First-principles data

HSE06 on r2SCAN+rVV10 geometries gives lutetium-doped wurtzite Ga₀.₇₅Sc₀.₂₅N (16.7% of cation sites) (zero external stress, random alloy modelled by one Ga₂₈Sc₁₂Lu₈N₄₈ SQS) (remark: this method missed its lab check) a computed bandgap energy (counting any defect levels) of 3.49 eV. rev-vdW-DF2 with spin-orbit coupling predicts that an R-type WS₂ homobilayer with AbA BcB stacking (1 GPa out-of-plane compression, bottom-to-top site notation, anions capitalized) (remark: not checked against measurements) has a computed bandgap energy of 1.20 eV. HSE06 gives Zr-doped t-HfO₂ (P42/nmc, 75% Zr on cation sites) (zero external stress, random alloy modelled by one Zr₂₄Hf₈O₆₄ SQS) a computed bandgap energy (counting any defect levels) of 5.85 eV. HSE06 on r2SCAN+rVV10 geometries predicts that tetragonal (P42/nmc) ZrO₂:Gd with Gd at a cation-site fraction of 6.25% and compensating V_O at an O-site fraction of 1.56% (Zr₃₀Gd₂O₆₃ SQS supercell, one configuration, matched to the polar phase's (001) plane at +2% biaxial strain, own lowest-energy orientation) (remark: not checked against measurements; the tetragonal cell is distorted, and is tetragonal only on average; 4f levels left out) has a computed bandgap energy (counting any defect levels) of 5.59 eV. DD-PBE0 on r2SCAN+rVV10 geometries gives perovskite-structured CaZrO₃ ((001) epilayer with -1% biaxial strain, sp. gr. P21/m) (remark: not checked against measurements) a computed bandgap energy of 6.09 eV. HSE06 on r2SCAN+rVV10 geometries gives a 3-layer stack of InSe in AbbA BaaB AbbA stacking (stacking order: bottom → top, anions: uppercase) (remark: not checked against measurements) a computed bandgap energy of 1.66 eV. HSE06 on r2SCAN+rVV10 geometries gives anatase TiO2 with 1 Al for Ti and 1 interstitial H in 8 formula units (lowest arrangement found, stress-free, space group P1) (remark: not checked against measurements) a computed bandgap energy of 3.67 eV. HSE06 on r2SCAN+rVV10 geometries predicts that polar orthorhombic (Pca21) HfO2 with Si on 6.25% of the cation sites ((001) film at -1% biaxial strain, one quasi-random Hf30Si2O64 cell) (remark: not checked against measurements) has a computed bandgap energy (counting any defect levels) of 6.07 eV. HSE06 on r2SCAN+rVV10 geometries gives rock-salt MgO with 1 Be for Mg in 16 formula units ((111) film clamped to the lattice of VN, space group Cm) (remark: not checked against measurements) a computed bandgap energy of 6.74 eV. HSE06 on r2SCAN+rVV10 geometries predicts that anatase TiO2 with 1 La for Ti and 1 interstitial H in 16 formula units (lowest arrangement found, stress-free, space group Pm) (remark: not checked against measurements) has a computed bandgap energy of 3.57 eV. HSE06 on r2SCAN+rVV10 geometries predicts that polar o-Hf₀.₅Zr₀.₅O₂ with 6.25% of the cations replaced by Ce (uniform switching with polar-spacer interchange, (001) film, ε_biax = -2%, one quasirandom Hf₁₅Zr₁₅Ce₂O₆₄ cell) has a computed bandgap energy (at the transition state) of 4.24 eV. PBEsol gives beryllium-doped Zn₀.₆₇Mg₀.₃₃O, hexagonal BN-like polymorph with planarity enforced, 8.33% cation-site doping (zero external stress, random alloy modelled by one Zn₂₈Mg₁₆Be₄O₄₈ SQS) (remark: the same calculation in HSE06 missed its lab check) a computed bandgap energy (counting any defect levels) of 1.65 eV. r2SCAN+rVV10 gives tetragonal (P42/nmc) ZrO₂:Pb with Pb at a cation-site fraction of 6.25% and compensating V_O at an O-site fraction of 3.12% (zero external stress, random alloy modelled by one Zr₃₀Pb₂O₆₂ SQS) (remark: not checked against measurements) a computed bandgap energy (counting any defect levels) of 3.92 eV. HSE06 on r2SCAN+rVV10 geometries gives rutile-type TiO₂ with 1 Zr substituted for Ti per 8 formula units (epitaxial (110) film at +2% misfit strain, monoclinic Cm) (remark: not checked against measurements; for one orientation of the dopants; its symmetry isn't settled) a computed bandgap energy of 3.59 eV. DD-PBE0 on r2SCAN+rVV10 geometries predicts that rutile TiO2 ((100) film at 0% biaxial strain, space group P42/mnm) (remark: not checked against measurements) has a computed bandgap energy of 3.00 eV. HSE06 on r2SCAN+rVV10 geometries gives Ca-doped monoclinic HfO₂ (P21/c) with Ca on 9.38% of cation sites and charge-compensating vacancies on 4.69% of O sites (zero external stress, random alloy modelled by one Hf₂₉Ca₃O₆₁ SQS) (remark: not checked against measurements) a computed bandgap energy (counting any defect levels) of 5.08 eV. HSE06 on r2SCAN+rVV10 geometries predicts that silicon-doped wurtzite Al₀.₆₇Sc₀.₃₃N (6.25% of the cation sites) with 2.08% compensating cation vacancies (cell relaxed to zero stress, single Al₂₈Sc₁₆Si₃N₄₈ SQS, lowest-energy polarization inversion path found with no imposed uniformity, 48 f.u.) has a computed bandgap energy (at the transition state) of 3.49 eV. r2SCAN+rVV10 gives yttrium-doped wurtzite AlN (16.7% of cation sites) ((0001) film, 0% biaxial strain, one Al₄₀Y₈N₄₈ SQS) (remark: the same calculation in HSE06 missed its lab check) a computed bandgap energy (counting any defect levels) of 3.88 eV. PBEsol predicts that wurtzite ZnO with Cd on 4.17% of the cation sites (stress-free, one quasi-random Zn46Cd2O48 cell) (remark: the same calculation in HSE06 missed its lab check) has a computed bandgap energy (counting any defect levels) of 0.64 eV. PBEsol gives tetragonal (P42/nmc) HfO2 with Al on 12.5% of the cation sites, Si on 6.25% of the cation sites and compensating vacancies on 3.12% of the O sites (stress-free, one quasi-random Hf26Al4Si2O62 cell) (remark: not checked against measurements; the tetragonal cell is distorted, and is tetragonal only on average) a computed bandgap energy (counting any defect levels) of 4.18 eV. r2SCAN+rVV10 predicts that polar orthorhombic (Pca21) HfO2 with Y on 18.8% of the cation sites and compensating vacancies on 4.69% of the O sites (stress-free, one quasi-random Hf26Y6O61 cell) (remark: not checked against measurements; the polar phase is strongly distorted) has a computed bandgap energy (counting any defect levels) of 4.39 eV. HSE06 on r2SCAN+rVV10 geometries predicts that antipolar orthorhombic (Pbca) ZrO2 with Al on 9.38% of the cation sites and V on 9.38% of the cation sites (stress-free, one quasi-random Zr26Al3V3O64 cell) (remark: not checked against measurements) has a computed bandgap energy (counting any defect levels) of 3.18 eV. HSE06 on r2SCAN+rVV10 geometries gives gadolinium-doped wurtzite AlN (33.3% of cation sites) (film orientation (0001), biaxial strain -2%, one Al₃₂Gd₁₆N₄₈ SQS, switching path: uniform, via layered hexagonal) (remark: 4f levels left out) a computed bandgap energy (at the transition state) of 2.73 eV. HSE06 gives monoclinic ZrO₂, space group P21/c, with Si on 6.25% and Sn on 6.25% of cation sites (zero external stress, random alloy modelled by one Zr₂₈Si₂Sn₂O₆₄ SQS) (remark: not checked against measurements; a more distorted form of the stress-free monoclinic phase is lower) a computed bandgap energy (counting any defect levels) of 5.29 eV. HSE06 on r2SCAN+rVV10 geometries predicts that tetragonal (P42/nmc) HfO2 with La on 6.25% of the cation sites and F on 3.12% of the anion sites (stress-free, one quasi-random Hf30La2O62F2 cell) (remark: not checked against measurements) has a computed bandgap energy (counting any defect levels) of 6.27 eV. HSE06 on r2SCAN+rVV10 geometries predicts that tetragonal ZrO₂ (P42/nmc) whose cation sites are 12.5% Al and 6.25% Ge and whose O sites are 3.12% vacant for charge compensation (zero external stress, random alloy modelled by one Zr₂₆Al₄Ge₂O₆₂ SQS) (remark: not checked against measurements; the tetragonal cell is distorted, and is tetragonal only on average) has a computed bandgap energy (counting any defect levels) of 5.33 eV. HSE06 on r2SCAN+rVV10 geometries gives Hf-substituted brookite TiO₂ (6 Hf replacing Ti per 8 formula units) (one quasi-random cell, stress-free, space group Pc) (remark: not checked against measurements; the brookite cell's phonons weren't tested) a computed bandgap energy of 4.75 eV. HSE06 on r2SCAN+rVV10 geometries gives orthorhombic perovskite sodium tantalum oxide (Pnma, no. 62) a computed bandgap energy of 4.28 eV. Experiment gives it a band gap of 4.0 eV (perovskite, powder, solid-state synthesis at 850 °C). HSE06 on r2SCAN+rVV10 geometries gives (Gd, Nb)-codoped t-HfO₂ (P42/nmc) with dopants on 3.12% and 3.12% of cation sites, respectively (zero external stress, random alloy modelled by one Hf₃₀GdNbO₆₄ SQS) (remark: not checked against measurements; 4f levels left out) a computed bandgap energy (counting any defect levels) of 4.97 eV. rev-vdW-DF2 predicts that a 5-layer stack of WSe2 in AbA CaC BcB CbC BcB stacking (stacking order: bottom → top, anions: uppercase) (remark: not checked against measurements) has a computed bandgap energy of 1.02 eV. r2SCAN predicts that polar orthorhombic (Pca21) Hf0.5Zr0.5O2 with Be on 3.12% of the cation sites and compensating vacancies on 1.56% of the O sites ((111) film at +2% biaxial strain, one quasi-random Zr16Hf15BeO63 cell) (remark: not checked against measurements) has a computed bandgap energy (counting any defect levels) of 4.32 eV. r2SCAN predicts that polar orthorhombic (Pca21) HfO2 with Eu on 12.5% of the cation sites and compensating vacancies on 3.12% of the O sites (stress-free, one quasi-random Hf28Eu4O62 cell) (remark: not checked against measurements; 4f levels left out) has a computed bandgap energy (counting any defect levels) of 4.28 eV.